First-principles data

| Formula | Symmetry | Case | Method | Result |
|---|---|---|---|---|
| intermetallic TaGa2 | P4/mmm | - | r2SCAN | ρλ product along [001] 8.471 10⁻¹⁶ Ω m² |
| intermetallic BaLa3Pd | I4mm | - | PBEsol | ρλ product along [001] 22.09 10⁻¹⁶ Ω m² |
| SrRuRhP2 | I-4m2 | - | r2SCAN | ρλ product along [001] 50.52 10⁻¹⁶ Ω m² |
| ordered Hf0.5Zr1.5Cu | P4mm | - | r2SCAN | ρλ product along [001] 30.67 10⁻¹⁶ Ω m² |
| intermetallic NbW5 | P-3m1 | - | r2SCAN | ρλ product along [001] 9.383 10⁻¹⁶ Ω m² |
| intermetallic Ba2SrCd2 | P-3m1 | - | r2SCAN | ρλ product along [001] 17.15 10⁻¹⁶ Ω m² |
| yttrium gallium nitride Y3GaN | Pm-3m | -0.8% uniaxial strain along [001] | PBEsol | ρλ product along [001] 22.66 10⁻¹⁶ Ω m²; total energy per atom referenced to zero strain 0.818 meV per atom; uniaxial stress σ (positive in tension) -1.614 GPa |
| intermetallic RhCu5 | P4/mmm | on the lattice of AuCu5 | r2SCAN | ρλ product along [001] 13.60 10⁻¹⁶ Ω m² |
| ZnRh2Pt | I4/mmm | - | r2SCAN | ρλ product along [001] 18.31 10⁻¹⁶ Ω m² |
| In2GaAs2Sb | P-3m1 | - | r2SCAN | ρλ product along [001] 14.94 10⁻¹⁶ Ω m² |
| BaAgAl | P4/nmm | on the lattice of BaAgSn | r2SCAN | ρλ product along [001] 41.01 10⁻¹⁶ Ω m² |
| intermetallic LaCuGa2Al | I-4m2 | on the lattice of LaAgGa2Al | PBEsol | ρλ product along [001] 25.27 10⁻¹⁶ Ω m² |
| intermetallic Mo2Co | I4/mcm | on the lattice of Ta2Co | r2SCAN | ρλ product along [001] 8.011 10⁻¹⁶ Ω m² |
| calcium yttrium nickel arsenide CaYNi2As2 | P-3m1 | - | r2SCAN | ρλ product along [001] 1340 10⁻¹⁶ Ω m² |
| lutetium ruthenium boride LuRu3B2 | P6/mmm | - | r2SCAN | ρλ product along [001] 8.415 10⁻¹⁶ Ω m² |
| intermetallic Cu2GaZn3 | P-4m2 | - | r2SCAN | ρλ product along [001] 7.775 10⁻¹⁶ Ω m² |
| yttrium ruthenium zinc carbide YRu2Zn2C | P4/mmm | - | r2SCAN | ρλ product along [001] 20.41 10⁻¹⁶ Ω m² |
| intermetallic CuAl5 | P-3m1 | on the lattice of AgAl5 | r2SCAN | ρλ product along [001] 8.559 10⁻¹⁶ Ω m² |
| Au5Cu | P4/mmm | - | r2SCAN | ρλ product along [001] 9.261 10⁻¹⁶ Ω m² |
| calcium magnesium rhodium germanide CaMgRh2Ge2 | P-3m1 | - | r2SCAN | ρλ product along [001] 20.84 10⁻¹⁶ Ω m² |
| Au2ZnGa2 | P-3m1 | on the lattice of Pt2ZnGa2 | PBEsol | ρλ product along [001] 11.16 10⁻¹⁶ Ω m² |
| lanthanum calcium silicide LaCaSi4 | I-4m2 | - | r2SCAN | ρλ product along [001] 36.80 10⁻¹⁶ Ω m² |
| intermetallic Sc2RuZn2 | I4/mmm | - | PBEsol | ρλ product along [001] 10.88 10⁻¹⁶ Ω m²; Poisson's ratio (Voigt–Reuss–Hill average) 0.271; polycrystalline longitudinal sound velocity 5.296 km s⁻¹; polycrystalline shear wave velocity 2.967 km s⁻¹; Debye temperature Θ_D from the average sound velocity 386.0 K |
| intermetallic Zr2ZnAl3 | R-3m | - | PBEsol | ρλ product along [001] 24.98 10⁻¹⁶ Ω m² |